First-principles data

formula	symmetry	theory	net magnetic moment μ [Bohr magnetons per atom]
cubic Y3ZrO	Pm-3m, no. 221	r2SCAN	0.0
tetragonal Y3Co2Ga	P4/mmm, no. 123	r2SCAN	0.0
tetragonal Ni9Ga2As	P4/mmm, no. 123	r2SCAN	0.0
orthorhombic RbYbInSe3	Cmcm, no. 63	r2SCAN+rVV10	0.0